Calculated properties

cubic Ba3SrSn4O12 (Im-3m, no. 229) by GGA-PBE → energy of mixing from BaSnO3 and SrSnO3 in the Pm-3m structure 1.821 meV/atom
trigonal Ba2SrSn3O9 (P-3m1, no. 164) by LAK (remark: doubtful: it includes the strain energy of another functional's geometry) → energy of mixing from BaSnO3 and SrSnO3 in the Pm-3m structure 2.254 meV/atom